DFT results

Compound  System  Theory  Remark  ²⁹Si A-tensor principal component of least magnitude [MHz]  Median-magnitude eigenvalue of A(²⁹Si) [MHz]  Largest-magnitude principal component of A(²⁹Si) [MHz]
Si  oxygen interstitial adjacent to the nitrogen interstitial, charge 0, spin 1/2, about Cs symmetry, nucleus: Si with 1 N at 1.72 Å and 2 Si at 2.29 Å, with the most spin  HSE06  this charge is never the stable one; the isotropic part lacks core polarization  -134  -134  -284